{"compound": "Al3BGaN8Sc3", "space_group": "Pm", "method": "PBEsol", "remark": "doubtful: the cell and its end members may not have kept one structure", "energy of mixing ΔE_mix (reference states: Sc3Ga2Al3N8 and Sc3B2Al3N8, both in space group Pm) [meV atom⁻¹]": 33.38}